DFT results

formula, symmetry, system, functional, order–disorder transition temperature from an MLIP-based cluster expansion scaled to DFT [K], DFT-scaled temperature for complete loss of chemical long-range order from an MLIP cluster expansion (CE) [K], "proportion of anti-site defects at 1000 K (MLIP-based CE, DFT-scaled) [%]", "ordering energy ΔE_ord (CE of a machine-learned interatomic potential, with scaling to DFT) [meV atom⁻¹]"
ScTi2N3, P-3m1, pair: Sc Ti, "PET-MAD scaled to r²SCAN, in a cluster expansion on structures that the potential relaxed and DFT didn't", 500, 520, 66.7, 15